First-principles data

Nb3V3Sn2 (R32) | MACE-MPA-0 (machine-learned potential) | C44: 71.24 GPa
Cu (Fm-3m) | PBE | C44: 76.68 GPa; vs experiment: C44 75.5 GPa (fcc, single crystal, 298 K)
B2 MgSc | PBEsol | C44: 56.13 GPa | direction-averaged ω_p: 4.287 eV | directionally averaged resistivity–mean free path product: 9.943 10⁻¹⁶ Ω m² | isotropic Poisson ratio (VRH): 0.262
NiPbS2 (P-3m1, #164) | MACE-MPA-0 (machine-learned potential) (remark: doubtful: it relaxed to a cell whose proportions differ from the given one's by over 8%) | C44: 29.33 GPa | isotropic Poisson ratio (VRH): 0.366 | longitudinal wave velocity of the polycrystalline aggregate: 3.629 km s⁻¹ | S-wave velocity of the polycrystalline material: 1.670 km s⁻¹ | Debye temperature from elastic constants: 209.1 K
YSc2InP4 (I4/mmm, #139) | PET-MAD-S 1.6 (machine-learned potential) | C44: 35.68 GPa | isotropic Poisson ratio (VRH): 0.275 | longitudinal wave velocity of the polycrystalline aggregate: 6.080 km s⁻¹ | S-wave velocity of the polycrystalline material: 3.389 km s⁻¹ | Debye temperature from elastic constants: 409.6 K
Mg2HfSnO6 (R3, #146) | SevenNet-0 (machine-learned potential) | C44: 82.77 GPa | isotropic Poisson ratio (VRH): 0.283 | longitudinal wave velocity of the polycrystalline aggregate: 6.446 km s⁻¹ | S-wave velocity of the polycrystalline material: 3.544 km s⁻¹ | Debye temperature from elastic constants: 519.0 K
CdHgZn2Se4 (P3m1, #156) | PET-OMAD-S (machine-learned potential) | C44: 17.18 GPa
KLaHf2O6 (P4/mmm, #123) | MACE-MPA-0 (machine-learned potential) | C44: 76.81 GPa | isotropic Poisson ratio (VRH): 0.279 | longitudinal wave velocity of the polycrystalline aggregate: 6.248 km s⁻¹ | S-wave velocity of the polycrystalline material: 3.461 km s⁻¹ | Debye temperature from elastic constants: 476.0 K
GeSiS4 (I-4, #82) | SevenNet-l3i5 (machine-learned potential) | C44: 21.12 GPa | isotropic Poisson ratio (VRH): 0.223 | longitudinal wave velocity of the polycrystalline aggregate: 3.841 km s⁻¹ | S-wave velocity of the polycrystalline material: 2.294 km s⁻¹ | Debye temperature from elastic constants: 260.9 K
YAgZnP2 (P3m1, #156) | PET-MAD-S 1.6 (machine-learned potential) | C44: 4.72 GPa | isotropic Poisson ratio (VRH): 0.404 | longitudinal wave velocity of the polycrystalline aggregate: 4.409 km s⁻¹ | S-wave velocity of the polycrystalline material: 1.770 km s⁻¹ | Debye temperature from elastic constants: 222.2 K
DyFePd4 (P-6m2, #187) | PET-OMat-S (machine-learned potential) | C44: 35.31 GPa | isotropic Poisson ratio (VRH): 0.354 | longitudinal wave velocity of the polycrystalline aggregate: 4.283 km s⁻¹ | S-wave velocity of the polycrystalline material: 2.038 km s⁻¹ | Debye temperature from elastic constants: 262.0 K
Pt (Fm-3m) | PBEsol | C44: 76.83 GPa | isotropic Poisson ratio (VRH): 0.395 | longitudinal wave velocity of the polycrystalline aggregate: 4.188 km s⁻¹ | S-wave velocity of the polycrystalline material: 1.748 km s⁻¹ | Debye temperature from elastic constants: 238.6 K; vs experiment: C44 76.5 GPa (fcc), Poisson's ratio 0.39 (298 K, annealed), longitudinal speed of sound 4.15 km/s, transverse speed of sound 1.7 km/s, Debye temperature 225 K (average value)